Simulation summary

According to r2SCAN+D3(BJ), the La$_{Ca}^{0}$ defect in CaLa$_2$Zn in P4/mmm (32-atom cell, from the pure elements) has an energy of formation of 0.14 eV.
According to DFT (PBEsol), a neutral Ge-on-Ni antisite (next to 2 Ni, 2 Pd and 6 Si) in PdNi7Ge2Si6 in Pm (32-atom cell, from the pure elements) has an energy of formation of 3.01 eV.
According to r2SCAN+rVV10, the V$_{Se}^{0}$ defect (site 3 of 3) in In$_4$Ga$_2$Te$_3$Se$_3$ in P3m1 (36-atom cell, from the pure elements) has an energy of formation of 2.84 eV.
According to r2SCAN+SOC, the V$_{Zr}^{0}$ defect (site 3 of 4) in Zr$_8$Ga$_4$CN$_3$ in P$\bar{3}$m1 (48-atom cell, from the pure elements) has an energy of formation of 3.55 eV.
At the r2SCAN+SOC level, the H$_{i}^{0}$ defect in Bi$_3$InTe$_6$ in Cmc2$_1$ (40-atom cell, from the pure elements) (remark: doubtful: it includes the strain energy of another functional's geometry) shows an energy of formation of 0.12 eV.
At the MACE-MPA-0 (machine-learned potential) level, the V$_{C}^{0}$ defect (site 2 of 3) in Zr$_4$NbC$_5$ in R$\bar{3}$m (30-atom cell, from the pure elements) shows an energy of formation of 0.89 eV.
According to DFT (r2SCAN), the V$_{Ta}^{0}$ defect (14-fold site) in Ta$_8$Pt in I4/mmm (27-atom cell, Ta-rich) has an energy of formation of 3.18 eV.
At the DFT (r2SCAN) level, the V$_{Al}^{0}$ defect (6-fold site) in inverse spinel NiAl$_2$O$_4$ in Imma (28-atom cell, from the pure elements) (remark: doubtful: two programs disagree under PBEsol) shows an energy of formation of 9.96 eV.
According to SevenNet-l3i5 (machine-learned potential), the V$_{Hf}^{0}$ defect in HfNbCSn in P$\bar{3}$m1 (32-atom cell, from the pure elements) has an energy of formation of 3.58 eV.
At the DFT (PBEsol) level, the Si$_{i}^{0}$ defect in Y$_8$Si$_3$PTe$_4$ in R$\bar{3}$m (32-atom cell, from the pure elements) shows an energy of formation of 2.02 eV.
At the WC level, the P$_{Si}^{0}$ defect in Nb$_5$Si$_2$P in Fmmm (32-atom cell, from the pure elements) (remark: doubtful: it includes the strain energy of another functional's geometry) shows an energy of formation of -0.47 eV.
At the r2SCAN+D3(BJ)-ATM level, the As$_{Ga}^{0}$ defect (site 1 of 3) in Ga$_3$Al$_4$P$_4$As$_3$ in R3m (42-atom cell, from the pure elements) shows an energy of formation of 2.67 eV.
At the hybrid DFT (HSE06) level, the V$_{Sr}^{0}$ defect in Sr$_2$Pd$_3$Ge in R$\bar{3}$m (24-atom cell, from the pure elements) (remark: doubtful: it includes the strain energy of another functional's geometry) shows an energy of formation of 0.50 eV.
According to hybrid DFT (HSE06), the As$_{Sb}^{0}$ defect (site 1 of 5) in In$_2$Al$_4$AsSb$_5$ in P1 (24-atom cell, from the pure elements) (remark: doubtful: it includes the strain energy of another functional's geometry) has an energy of formation of -0.38 eV.
At the SOGGA11 level, the V$_{B}^{0}$ defect (site 2 of 3) in Ta$_3$W$_3$B$_4$ in C2 (30-atom cell, from the pure elements) (remark: doubtful: it includes the strain energy of another functional's geometry) shows an energy of formation of 1.61 eV.
At the SevenNet-l3i5 (machine-learned potential) level, the V$_{Se}^{0}$ defect (site 1 of 3) in Pb$_8$S$_3$Se$_3$Te$_2$ in Pm (32-atom cell, from the pure elements) shows an energy of formation of 1.78 eV.